compound; space group; case; method; remark; result
wolfram (W); Im-3m, no. 229; Li_W defect, on 1 of 32 sublattice sites; HISS; -; density of states within about 0.4 eV of the Fermi level 0.277 states/eV per atom
Hf2SiGe; P4/mmm, no. 123; -; r2SCAN; -; volume 19.4 Å³ per atom
Ba2Sr2SeTe3; Cmmm, no. 65; -; PBEsol; -; "hole mass (harmonic mean over directions) 0.399 m_e; shear modulus (Hill average) 20.70 GPa; Young's modulus (Hill average) 52.01 GPa; energy of mixing from Ba4SeTe3 and Sr4SeTe3 in the Cmmm structure 13.80 meV/atom; Poisson's ratio (Hill average) 0.256; longitudinal speed of sound in a polycrystal 3.536 km/s"
rock-salt YN; Fm-3m; C substituting for N, 1 in 16; LDA; doubtful: the moment doesn't fit the electron count, so bands are partly filled on this k-mesh; theoretical gap between filled and empty levels 0.000 eV